AsIn2P in P-4m2, #115, +2% biaxial strain in the (110) plane / GFN1-xTB (tight binding) / E_strain 3.963 meV/atom / mean in-plane stress σ∥ (positive = tensile) 1.155 GPa
CoMn in Pmmn / PBEsol (remark: doubtful) / mean Fermi speed 2.449 10⁵ m/s